Computed values

| compound | symmetry | case | method | remark | result |
|---|---|---|---|---|---|
| (001) slab of Hf0.5Zr0.5O2 in the monoclinic P21/c phase between shorted Rh(110) capacitor plates | - | 8 cation planes thick, ordered alloy, clamped to the polar phase's lattice, twofold axis a along the polar phase's long axis, fcc Rh strained to fit the film, abrupt single-domain model, at the narrower of its two interfaces | r²SCAN+rVV10 | not checked against measurements | areal density of contacts from the film's Zr to the electrode's Rh 10.1 per nm²; shortest length of contacts from the film's Zr to the electrode's Rh 3.03 Å; mean length of contacts from the film's Zr to the electrode's Rh 3.34 Å |
| vapor-phase conversion of Pt(CH3)F5 and Al(CH3)3 into Pt(CH3)2F4 and Al(CH3)2F by exchange of ligands | - | - | ωB97M-V//ωB97X-D3(BJ) | not checked against measurements; a species has a lower, rearranged form; a lower saddle may exist; strong spin-orbit coupling is left out; a species is a high-lying triplet, not what would really form | activation enthalpy at 298 K (from separated reactants, triplet path) -321.6 kJ/mol |
| sapphire (Al2O3) | - | Ca_Al-H_i associate, in its lowest form at each charge | DFT-r2SCAN | not checked against measurements | lowest principal value of the elastic dipole (positive if it expands the crystal) (charge 0) 19.6 eV; middle principal value of the elastic dipole (positive if it expands the crystal) (charge 0) 24.0 eV; highest principal value of the elastic dipole (positive if it expands the crystal) (charge 0) 27.5 eV |
| gaseous RhCp(py) | - | name: (cyclopentadienyl)(pyridine)rhodium | G0W0@ωB97X-D3(BJ)//ωB97X-D3(BJ) | not checked against measurements | binding energy of occupied level 13 (counted from the highest, with levels of like energy grouped) 14.2 eV; binding energy of occupied level 14 (counted from the highest, with levels of like energy grouped) 15.2 eV; binding energy of occupied level 15 (counted from the highest, with levels of like energy grouped) 16.3 eV; binding energy of occupied level 16 (counted from the highest, with levels of like energy grouped) 17.3 eV; binding energy of occupied level 17 (counted from the highest, with levels of like energy grouped) 17.7 eV; binding energy of occupied level 18 (counted from the highest, with levels of like energy grouped) 18.1 eV |
| Nb3B4 | Immm | - | DFT-PBEsol | not checked against measurements | electron-phonon coupling constant λ 0.319; transport electron-phonon coupling constant λ_tr (along a) 0.313; transport electron-phonon coupling constant λ_tr (along b) 0.333; transport electron-phonon coupling constant λ_tr (along c) 0.335; logarithmic average phonon energy ω_log 36.3 meV |
| 2H-WSe2 | - | N_Se-Ta_W associate, 2H polytype, at the measured lattice, charge 0, atom: W with 1 N at 2.00 Å and 5 Se at 2.53 to 2.56 Å, 2.0 Å from the defect | r²SCAN ΔSCF | such values missed their lab check, which had only other elements | core-level W 4f binding-energy shift (relative to the perfect crystal) 0.01 eV; initial-state part of the W 4f shift (relative to the perfect crystal) 0.02 eV; final-state (screening) part of the W 4f shift (relative to the perfect crystal) -0.01 eV |
| 5-layer stack of H-MoTe2 in AbA CaC AbA BcB CaC stacking | - | sites lettered from the bottom, anions in capitals | HSE06 on r²SCAN+rVV10 geometries | not checked against measurements | conduction band minimum relative to the vacuum above (at 0.60 of the way from Γ to K) -3.914 eV; share of the conduction band minimum on layer 1 from the bottom 14 %; share of the conduction band minimum on layer 2 from the bottom 43 %; share of the conduction band minimum on layer 3 from the bottom 30 %; share of the conduction band minimum on layer 4 from the bottom 11 %; share of the conduction band minimum on layer 5 from the bottom 2 % |
| Si–N bond cleavage in Si(OH)3-NHSiH3 (silicon nitride cluster model) via acid hydrolysis with aqueous H3O⁺ | - | 2 further explicit waters, etchant at 1 mol/L, associative path | ωB97M-V/SMD//B3LYP-D4 | this method missed its lab check; ωB97M-V's Si-N barriers are far below those from measured etch rates | gas-phase electronic part of the Gibbs energy barrier at 25 °C -69.8 kJ/mol; continuum solvation part of the Gibbs energy barrier at 25 °C 41.2 kJ/mol; zero-point part of the Gibbs energy barrier at 25 °C 11.4 kJ/mol; thermal enthalpy part of the Gibbs energy barrier at 25 °C -3.1 kJ/mol; entropic (-TΔS) part of the Gibbs energy barrier at 25 °C 54.6 kJ/mol |
| o-HfO2 | No. 29 | Si_Hf-Si_Hf associate, charge +1, spin 1/2, about C1 symmetry, nucleus: Si with 5 O at 1.69 to 1.81 Å, part of the defect, 1.81 Å from the atom with the most spin | PBEsol on HSE06 geometries | a lower, rearranged state exists; the electron may be partly the host's own | net spin on the atom (in its Voronoi cell) -0.010 electrons |
| AlN(0001) with 0.75 F per top-layer Al atom | - | S atom (bonded to H and C, and to Al of the surface; donating an H bond to F) of intact adsorbed EtSH, coverage 1.00 per nm² | HSE06 ΔSCF on r²SCAN+rVV10 geometries | its lab check passed, but had no case like this; the slab has an unscreened polarization field; the slab's own field lowers the top's lines by roughly 0.55 eV against the substrate's; a bond of the surface opens | core-level S 2p3/2 binding energy (from the vacuum level of the adsorbate-free surface, calibrated to one measured line) 169.99 eV |
| the gas-phase protolysis Ti(NH2)2CpCl + NH3 → Ti(NH2)3Cp + HCl | - | - | ωB97X-D3(BJ) | - | activation entropy at 298 K and 1 bar (from separated reactants, singlet path) -125.5 J/(mol K); zero-point contribution to the activation enthalpy (from separated reactants, singlet path) -6.7 kJ/mol |
| non-crystalline Ga-Zn oxide of metal composition Ga:Zn = 1:2 | - | O atom (bonded to 1 Ga and 2 Zn at 1.82 to 1.93 Å), defect-free, quenched sample 6 | HSE06 on r²SCAN geometries | such values missed their lab check; a learned potential made the glass; the sign means little, as η is near 1 | quadrupole coupling C_Q of ¹⁷O 4.91 MHz |
| GeTe | R3m | polar rhombohedral structure, in tension along [2-1-13], other stresses relaxed | DFT-r2SCAN | not checked against measurements; the functionals may not fail in the same way | engineering tensile strain at the peak stress 11.2 % |
| non-crystalline Ga-Zn oxide of metal composition Ga:Zn = 5:1 | - | metal with the most spin at an O vacancy (charge +1) | HSE06 on r²SCAN geometries | not checked against measurements; a learned potential made the glass; this method's Ga and In couplings were 30 to 70% too small in two measured radicals; the isotropic part lacks core polarization; such forms are almost never the stable ones; some sites may ionize in a larger cell; some sites aren't minima in HSE06 | isotropic ⁶⁹Ga hyperfine coupling (mean over 32 sites where that is Ga) 2392 MHz; isotropic ⁶⁹Ga hyperfine coupling (lowest of 32 sites where that is Ga) 684 MHz; isotropic ⁶⁹Ga hyperfine coupling (highest of 32 sites where that is Ga) 4409 MHz; scatter (1σ) of the isotropic ⁶⁹Ga hyperfine coupling (over 32 sites where that is Ga) 1008 MHz; isotropic ⁶⁹Ga hyperfine coupling (mean over the 25 sites where it's bonded to 3 O) 2496 MHz |
| aqueous-phase H2O2/HCl oxidation of the Si–Si bond in a SiH(SiH3)F-SiH3 cluster representing silicon | - | 3 further explicit waters, etchant at 1 mol/L, its parts already together, multistep oxidation | LC-ωPBE-D3(BJ)/SMD//B3LYP-D4 | this method missed its lab check | Gibbs energy barrier at 25 °C (largest rise from the reactants or any minimum reached first) 114.3 kJ/mol; log10 of the Eyring rate per bond in s⁻¹ (25 °C, 1 mol/L of preassociated etchant) -7.2 |
| the gas-phase abstraction Ir(Me-amd)(CO)2 + CH3 → Ir(CH3NC(CH3)NCH2)(CO)2 + CH4 | - | Me-amd: N,N'-dimethylacetamidinate | ωB97M-V//ωB97X-D3(BJ) | - | Eckart tunneling factor at the highest transition state (100 °C) 5.5; Eckart tunneling factor at the highest transition state (200 °C) 2.8; Eckart tunneling factor at the highest transition state (300 °C) 2; Eckart tunneling factor at the highest transition state (400 °C) 1.6 |
| reaction Hf(N(CH3)2)2Cp(NH)* → Hf(HN(CH3)2)(N(CH3)2)CpN* on Hf/N-terminated HfN(100) | - | - | RPBE//rev-vdW-DF2 | the barrier may be far too high, as the path may not begin at the reactant's lowest pose; further bonds break past the saddle | activation barrier from the adsorbed reactant 1.97 eV |
| amorphous InGaZnO4 of low density (5.53 g/cm³) | - | O atom (neighbours Ga at 1.78 Å (which has 4 O), In at 1.98 Å (4 O); 3.89 Å from the defect) at an O vacancy (charge +2; the missing O was bonded to 3 In and 1 Zn; nearest metals In at 2.2 Å, In at 2.4 Å, In at 2.8 Å, In at 3.3 Å and Zn at 3.5 Å), 1 eV broadening, energy scale calibrated to ZnO's measured peak | r²SCAN with a full core hole | not checked against measurements; a learned potential made the glass; includes a lasting rearrangement of the glass | peak cross-section of the O K-edge absorption (1st of 3 peaks) 0.89 Mb; peak cross-section of the O K-edge absorption (2nd of 3 peaks) 0.77 Mb; peak cross-section of the O K-edge absorption (3rd of 3 peaks) 0.46 Mb |
| the gas-phase dissociative electron attachment e⁻ + RhCp(vtms)(CO) → Rh(vtms)(CO) + Cp⁻ | - | vtms: vinyltrimethylsilane | PBE0-D3(BJ)//ωB97X-D3(BJ) | not checked against measurements | thermochemical threshold energy at 0 K 1.72 eV |
| amorphous InGaZnO_x (In/Ga/Zn molar ratio 1/4/1) | - | O atom (neighbours Ga at 1.80 Å (which has 4 O), Ga at 2.00 Å (5 O), In at 2.15 Å (6 O); 3.67 Å from the defect) at an O vacancy holding one H (charge -1; as H on metal; the missing O was bonded to 1 In, 2 Ga and 1 Zn; nearest metals Ga at 1.7 Å, Zn at 2.1 Å, In at 2.3 Å, Ga at 2.6 Å and Ga at 3.4 Å) | LAK on r²SCAN geometries | such values missed their lab check; a learned potential made the glass; metals trap two of the electrons, and in HSE06 such forms are almost never as stable as charge +1; includes a lasting rearrangement of the glass; the sign means little, as η is near 1 | quadrupole coupling C_Q of ¹⁷O -4.90 MHz; field-gradient asymmetry η 0.92 |
| cubic diamond (C) | - | Mg_C-S_C associate, in its lowest form at each charge | DFT-HSE06 | - | lowest principal value of the elastic dipole (positive if it expands the crystal) (charge 0) 23.8 eV; middle principal value of the elastic dipole (positive if it expands the crystal) (charge 0) 58.6 eV; highest principal value of the elastic dipole (positive if it expands the crystal) (charge 0) 58.6 eV |
| Pd2Al3 | No. 164 | O_i center, having pushed one Pd off its site | RPBE | not checked against measurements; a lower pair with a displaced host atom isn't counted | formation energy relative to that of O's most stable site (extreme Pd-rich limit, where a native defect costs no energy) 0.00 eV; formation energy relative to that of O's most stable site (extreme Al-rich limit, where a native defect costs no energy) 0.49 eV; formation energy relative to that of O's most stable site (chemical potentials midway between their two extremes) 0.05 eV |
| reactant complex (RC) of the protolysis TiF4(g) + CH3SH(g) → Ti(CH3S)F3(g) + HF(g) | - | singlet | ωB97X-D3(BJ) | - | Ti-F distance (bond that the reaction breaks) 1.77 Å; Ti-F Mayer bond order (bond that the reaction breaks) 0.92; H-S distance (bond that the reaction breaks) 1.34 Å; H-S Mayer bond order (bond that the reaction breaks) 0.96; Ti-S distance (bond that the reaction forms) 2.74 Å; Ti-S Mayer bond order (bond that the reaction forms) 0.39 |
| gaseous Pt(OH)(dmap)⁻ | - | doublet, anion of: (1-dimethylamino-2-propoxo)(hydroxo)platinum | ωB97X-D3(BJ) | - | Hirshfeld charge on the Pt atom -0.02 e; Hirshfeld charge on the hydroxo ligand -0.45 e; Hirshfeld charge on the 1-dimethylamino-2-propoxo ligand -0.53 e; Hirshfeld spin population on the Pt atom 0.84; Hirshfeld spin population on the hydroxo ligand 0.02; Hirshfeld spin population on the 1-dimethylamino-2-propoxo ligand 0.14 |